Computed values

At the r²SCAN+rVV10 level, the reaction C4H9S* + H* → BuSH at a full inhibitor layer of butanethiol (bound by BuSH + OH* → C4H9S* + H2O; 5.2 per nm²) on a-InGaZnO4 (6.9 OH/nm²) (A = 1.16 nm² per cell) (remark: this method missed its lab check on layers' densities and losses; one patch of a glass that a learned potential made; the slab has a lower form) shows an activation energy (E_act) of 1.24 eV, a ΔEr (products adsorbed on the surface) of 1.08 eV, an overall reaction energy to the desorbed, non-interacting products of 2.04 eV and a gaseous product desorption energy of 0.96 eV.
According to r2SCAN, N at the coincidence interface of Mo(001) with TiN(001) (one solute atom per 0.79 nm², matched at 8:9 surface cells, rotated by 45°, TiN strained by -0.7% and -0.7%) (remark: this method missed its lab check; an idealized interface, with no sites tried inside the TiN) has a Rice-Wang strengthening energy per solute atom (positive = strengthening, negative = embrittling), solute remaining on the Mo surface of -1.06 eV and a ΔW_sep (solute on the Mo fracture surface) of -0.21 J m⁻².
According to LAK on r²SCAN geometries, an O atom (bonded to 1 In and 2 Ga at 1.92 to 2.09 Å) in non-crystalline In-Ga oxide of metal composition In:Ga = 1:5 (undefected host, quenched structure no. 1) (remark: such values missed their lab check; a learned potential made the glass) has a C_Q (e²qQ/h) of ¹⁷O of 4.60 MHz.
According to B3LYP-D4/C-PCM, the first intermediate in the aqueous cleavage of the Si-N bond of Si(OH)3-N(SiH3)2 (a cluster model of silicon nitride) by water (helped by H3PO4) (3 further explicit waters, etchant at 1 mol/L, associative path; at this point: adduct) has a Si–N(leaving group) distance of 1.994 Å.
According to B3LYP-D4/C-PCM, the second transition state in the aqueous cleavage of the Si-N bond of SiF3-N(SiH3)2 (a cluster model of silicon nitride) by water (helped by ethylenediamine) (3 further explicit waters, etchant at 1 mol/L, associative path; at this point: 2 H transfers) has a Si–N(leaving group) distance of 1.734 Å and a magnitude of the imaginary wavenumber of 782 1/cm.
At the r2SCAN level, Te diffusion along the Σ9 (221)[1-10] STGB in fcc Ag (remark: this method missed its lab check; may depend on the cell's width) shows a diffusion barrier of the Te interstitial or interstitialcy along [1-10] of 0.45 eV and a diffusion barrier of the Te interstitial or interstitialcy along [11-4] of 0.58 eV.
According to HSE06, the point defect V_Si in hafnon (hafnium(IV) silicate) (charge -2, spin 1, about C2 symmetry, nucleus: Si with 4 O at 1.62 to 1.63 Å, 3.4 Å from the atom with the most spin, mean of 2 alike) (remark: this charge is never the stable one; the isotropic part lacks core polarization) has a smallest-magnitude principal value of the ²⁹Si hyperfine tensor of 0.32 MHz, a ²⁹Si hyperfine parameter A2 (principal values ordered by magnitude) of -0.32 MHz and a largest-magnitude principal value of the ²⁹Si hyperfine tensor of 0.53 MHz.
According to LC-ωPBE-D3(BJ)/SMD//B3LYP-D4, the aqueous cleavage of the Ga-As bond of Ga(OH)2(H2O)-AsH2 (a cluster model of GaAs) by H2SO4 (3 further explicit waters, etchant at 1 mol/L, its parts already together, a path on which the metal first binds the new group) (remark: this method missed its lab check; the change with temperature is unreliable; the metal has fewer neighbors than in many solids, so may react far more easily than its film; the metal may hold too few waters; ωB97M-V's barriers on metals are below measured ones) has a common logarithm of the transition-state theory (TST) rate per bond per second with 1 molar pre-associated etchant at 80 °C of 4.5 and a common logarithm of the transition-state theory (TST) rate per bond per second with 1 molar pre-associated etchant at 160 °C of 6.0.
At the r²SCAN with HSE06 band edges level, interstitial B in tetragonal BaTiO3 (P4mm) (in the growth that favours it most, with chemical potentials relative to the elements of -0.6 eV for B) (remark: the perfect host is probably unstable at 0 K; a lower state may be missing; not checked against measurements) shows a defect formation energy ΔHD,q (q = +3, EF = EV) of -6.67 eV and a defect formation energy E^f for a mid-gap Fermi level of -1.71 eV.
At the HSE06 level, an O vacancy (charge +1; the missing O was bonded to 3 In and 1 Ga; nearest metals In at 1.9 Å, In at 2.3 Å, In at 2.5 Å, Ga at 2.8 Å and In at 3.8 Å) in amorphous indium gallium zinc oxide with an atomic ratio of In:Ga:Zn = 3:2:1 (remark: not checked against measurements; a learned potential made the glass; it may ionize in a larger cell) shows an energy measured from the midpoint of the two neighbouring charge states' energies (never thermodynamically stable if positive) of 0.49 eV.
According to RPBE//rev-vdW-DF2, CH3CH(CH3)NH on the Ni/Si-terminated (111) surface of NiSi (remark: the same calculation in rev-vdW-DF2 missed its lab check) has a formation energy relative to CH4(g), NH3(g) and H2(g) of 1.97 eV.
According to RPBE at r²SCAN's lattice, a nearest-neighbor N_O–P_Si pair in low quartz (silicon(IV) oxide) (charge 0, C1 symmetry, local vibrational mode: the 3rd highest of 3, in a phonon gap) (remark: its lab check passed, but had no case like this) has a harmonic vibrational wavenumber of 957 1/cm.
According to r²SCAN+rVV10, the etch step *Al + *OH + HBr(g) → *Al-Br + H2O(g) (HBr turning OH into H2O) on a-Al2O3 with 7.2 OH/nm² (surface area of 1.11 nm² per cell) (remark: not checked against measurements; one patch of a glass that a learned potential made; other bonds change too; the surface is metastable, as it has a lower form) has an E_rxn, isolated reactants to isolated products of -0.24 eV and an energy of the adsorbed products relative to the separated reactants, before desorption of -0.78 eV.
According to r²SCAN+rVV10, the reaction N-H* + Ru(C6H6)(chd) → N-Ru(C6H6)(chd·H)* (Ru(C6H6)(chd) = (benzene)(1,3-cyclohexadiene)ruthenium) at a full inhibitor layer of acetylacetone (enol) (bound by Hacac + NH2* → C5H7O2* + NH3; 3.4 per nm²), less one molecule per cell, on a-Si3N4 with an areal density of 4.3 per nm² for NH2 and 4.3 per nm² for NH (A = 1.16 nm² per cell) (remark: a spectator ligand has slipped on or left its metal; an unconfirmed saddle; one patch of a glass that a learned potential made; the slab has a lower form) has a q_Bader of the reacting N atom at the transition state of -1.56 e, a q_Bader of the reacting H atom at the transition state of 0.11 e, a q_Bader of the reacting Ru atom at the transition state of 0.60 e and a q_Bader of the reacting C atom at the transition state of -0.09 e.
According to r²SCAN+rVV10, (benzene)(1,3-cyclohexadiene)ruthenium adsorbed on bare monoclinic WO3(001) (coverage 0.92 per nm², intact) (remark: not checked against measurements; the gap nearly closes, so it's sensitive to the cell and method) has an Ead (negative values indicate attraction to the surface) of -1.28 eV.
At the harmonic transition-state theory on rev-vdW-DF2 level, scission of surface-bound HCOOH into surface-bound HCO and OH on Mo(110) predosed with F to 10.7 atoms/nm² (in-plane cell area 1.12 nm²) (remark: this method missed its lab check on clean surfaces' barriers; the layer rearranges into a higher form than its reference, and a lower one may exist; the layer has a lower arrangement that the search missed; the barrier may be too high, as the path starts above the reactants' lowest state) shows a log₁₀ of the forward rate constant kf (s⁻¹) at 200 °C of 7.9, a log₁₀ of the forward rate constant kf (s⁻¹) at 300 °C of 8.8, a log₁₀ of the forward rate constant kf (s⁻¹) at 400 °C of 9.4 and a common logarithm of the rate constant of the back reaction in s⁻¹ per site, at 300 °C and unit coverages of -5.2.
According to r²SCAN+rVV10, initially bare TiN(100), after replacing 5.6 N per nm² by 3 F each (0.71 nm² cell) (remark: a rebuilt layer, which a real surface needn't reach) has a mean Bader charge before the modification, lifted surface Ti bonded to 5 F of the added atoms of 1.84 e and an average Bader charge after modification on lifted surface Ti bonded to 5 added F of 2.10 e.
At the ωB97X-D3(BJ) level, the gas-phase reaction SiF4 + HCOOH → SiF3OCHO + HF shows a Si–O internuclear separation for the new bond in the first-listed product of 1.65 Å, a Si-O Mayer BO (bond formed, product 1) of 1.17, a Hirshfeld atomic charge of silicon in product 1 of 0.66 e, a new H–F bond length in the second product of 0.93 Å and a Mayer bond order (MBO) of the newly formed H–F bond in the second product of 0.97.
According to LDA on r²SCAN+rVV10 geometries, a free-standing (011) film of 8 cation layers cut from polar orthorhombic (Pca21) Hf0.5Zr0.5O2 (polar axis c, Hf and Zr in alternate planes, with 3 NH3 taken up on each face per 37 Å² cell) (remark: not checked against measurements; includes the effect of the field from its faces' net charge) has a slab energy in excess of the bulk crystal and free NH3 at 0 K, divided by the total area of both surfaces of 0.174 J m⁻² and an E_form from bulk monoclinic P21/c and free molecular NH3 at 0 K of 94.2 meV per cation.
According to optB88-vdW//rev-vdW-DF2, the conversion of adsorbed CH2CHCHCO and adsorbed oxygen into adsorbed CHCHCHCO and adsorbed OH on Rh(211) (remark: the same calculation in rev-vdW-DF2 missed its lab check) has a transition-state energy relative to the separately adsorbed reactants of 1.35 eV.
According to r²SCAN+rVV10, a free-standing (101) slab of tetragonal (P42/nmc) ZrO2 with 8 cation layers (Miller indices refer to a 3.6 × 3.6 × 5.2 Å cell, 4 O per 45 Å² cell on each surface replaced by 2 F each) (remark: not checked against measurements; it may have no barrier to the lower form; only metastable) has an average Bader charge per cation in cation layer 1 from the higher-E_vac surface of 2.75 e, an average Bader charge per cation in cation layer 2 from the higher-E_vac surface of 2.69 e, an average Bader charge per cation in cation layer 3 from the higher-E_vac surface of 2.69 e, an average Bader charge per cation in cation layer 4 from the higher-E_vac surface of 2.69 e, an average Bader charge per cation in cation layer 5 from the higher-E_vac surface of 2.69 e and an average Bader charge per cation in cation layer 6 from the higher-E_vac surface of 2.69 e.
At the r²SCAN+rVV10 level, polar orthorhombic (Pca21) Hf0.5Zr0.5O2 with Ge on 6.25% of the cation sites and Ti on 6.25% of the cation sites (stress-free, one quasi-random Hf14Zr14Ge2Ti2O64 cell, single domain, axis 1 the long one and 3 along the polarization as counted from fluorite) shows a clamped-ion elastic stiffness constant c33 of 449 GPa.
According to r²SCAN+rVV10, a lone Pt atom on unsupported monolayer 1H-MoS2 with one S vacancy on the upper face, under 6% in-plane biaxial tension (transition-state structure for through-plane migration across the sheet) has a height above the mid-plane of the sheet of 0.53 Å, an electrons lost by Pt according to Bader charge analysis of -0.20 e, a local magnetic moment on the Pt atom from Hirshfeld partitioning of 0.01 μB, a net magnetic moment (spin) of 0 μB, a shortest Pt–S interatomic distance of 2.24 Å and a shortest Pt–Mo interatomic distance of 2.57 Å.
At the scalar-relativistic LDA level, the lithium–cadmium neutral-atom pair in isolation (state: lowest found, energy reference: free atoms) (remark: not checked against measurements) shows an interaction energy ΔE_int at 0.8 Å of 74.64 eV, an interaction energy ΔE_int at 0.9 Å of 47.62 eV, an interaction energy ΔE_int at 1 Å of 30.90 eV, an interaction energy ΔE_int at 1.1 Å of 20.55 eV, an interaction energy ΔE_int at 1.2 Å of 14.02 eV and an interaction energy ΔE_int at 1.3 Å of 9.779 eV.